| Formula | Symmetry | Case | Functional | Remark | Result |
|---|---|---|---|---|---|
| diamond-cubic Ge | Fd-3m | substitutional Li, 1E20 defects/cm3 of charge -3, Li shifted off its lattice site (interstitial-like, adjacent vacancy), phonon scattering by carriers not included | HSE06 (partly with r2SCAN force constants) + T-matrix and Boltzmann transport | the same calculation in r2SCAN missed its lab check on dopants that give free carriers; rough, as its electronic state depends on the k-points; rough, as an atom is too loosely held to be harmonic | reduction of the lattice thermal conductivity at 300 K 63 %; added thermal resistivity at 300 K 26 m K/kW |
| CH3C(CH2)CH3 adsorbed on the Ru (10-11) facet | - | - | r2SCAN+rVV10//rev-vdW-DF2 | the same calculation in rev-vdW-DF2 missed its lab check on binding energies | harmonic free energy of adsorption at 10 Pa (200 °C) -0.63 eV; harmonic free energy of adsorption at 10 Pa (300 °C) -0.37 eV; harmonic free energy of adsorption at 10 Pa (400 °C) -0.10 eV |
| a-InGaZnO (In:Ga:Zn = 1:3:6) | - | O atom (bonded to 1 In, 1 Ga and 1 Zn; to 1 In and 2 Ga without the defect; 3.18 Å from the defect) at an O vacancy holding one H (charge +1; as H on metal; the missing O was bonded to 2 In, 1 Ga and 1 Zn; nearest metals In at 1.8 Å, Zn at 2.2 Å, Ga at 2.2 Å, In at 2.5 Å and Zn at 3.4 Å) | LAK on r2SCAN geometries | such values missed their lab check; a learned potential made the glass; includes a lasting rearrangement of the glass | quadrupole coupling C_Q of ¹⁷O 3.45 MHz |
| wurtzite Al0.75Sc0.25N with Zn on 2.08% of the cation sites and Si on 2.08% of the cation sites | - | stress-free, one quasi-random Al34Sc12SiZnN48 cell, lowest unconstrained path found for polarization reversal in 48 formula units | r2SCAN+rVV10 | not checked against measurements | switching barrier 75.2 meV per formula unit |
| bcc Mo(001) / fcc Ir(001) junction | - | bottom-to-top order, 10:13 surface-cell match, maximum strain 0.8%, 15° twist between close-packed rows of successive crystals | GGA-PBEsol | the same calculation in r2SCAN missed its lab check; an idealized interface | work of adhesion (between the lower Mo and the upper Ir) 5.24 J/m² |
| substitutional N at the O site in a-InGaZnO with In:Ga:Zn = 5:1:3 | - | O site with d(O–Ga) = 1.92 Å, d(O–Zn) = 2.14 Å and d(O–In) = 2.26, 2.28 Å in the defect-free cell, ε_F at CBM, μ = ½E(N2) and ½E(O2) | HISS | a learned potential made the glass; not checked against measurements, and a related check on crystals missed; a single hole may be bound too weakly; one site in one model | formation energy (charge 0) 5.06 eV |
| a-InGaZnO (In:Ga:Zn = 1:3:2) | - | Ga atom (bonded to 4 O at 1.82 to 1.86 Å) (the lower in coupling of 2 such), pristine, quenched model 4 | HSE06 on r2SCAN geometries | such values missed their lab check; a learned potential made the glass | quadrupole coupling C_Q of ⁷¹Ga 8.6 MHz |
| theta-Al2O3 | C2/m | F on O's site next to a vacancy of Al, in its lowest form at each charge | HSE06 | not checked against measurements | relaxation volume (charge 0) -1.2 Å³ |
| monoclinic HfO2 | - | Sn–Si defect pair (Sn_Hf–Si_Hf), defect charge of -2 | r²SCAN | - | Bader charge of O (one atom 3.0 Å from the defect's centre, the higher in value of 2 sorts there) -1.30 e; Bader charge of O (one atom 3.1 Å from the defect's centre) -1.35 e; Bader charge of O (one atom 3.7 Å from the defect's centre) -1.32 e; Bader charge of Hf (one atom 3.8 Å from the defect's centre) 2.61 e; Bader charge of O (mean over 2 atoms 3.8 Å from the defect's centre) -1.31 e; Bader charge of O (one atom 3.9 Å from the defect's centre) -1.30 e |
| Bi-doped SiGe (F-43m, 8.7×10²⁰ cm⁻³, 3.7% of Si sites substituted) | - | ordered alloy, neutral dopants in a periodic supercell, undoped r2SCAN lattice parameters, without SOC | TASK on r2SCAN geometries | the same calculation in HSE06 missed its lab check | optical effective mass of the electrons 0.382 m_e; unscreened plasma energy 1.77 eV |
| SiH2I adsorbed on Si-terminated CoSi2(111) | - | - | optB88-vdW//rev-vdW-DF2 | the same calculation in rev-vdW-DF2 missed its lab check | formation energy (against SiH4(g), HI(g) and H2(g)) -1.77 eV |
| clean (111) surface of copper | - | reaction Ru(dmbd)(CO)3 → Ru(dmbd)(CO)2* + CO* (Ru(dmbd)(CO)3 = tricarbonyl(2,3-dimethylbutadiene)ruthenium) at a full inhibitor layer of butanethiol (bound by BuSH → C4H9S* + ½ H2; 6.1 per nm²), less one molecule per cell,, 1.48 nm² periodic slab model | optB88-vdW//r2SCAN+rVV10 | not checked against measurements; the inhibitors move aside, over an unknown barrier | reaction energy (from the separated reactants to the adsorbed products) 0.81 eV |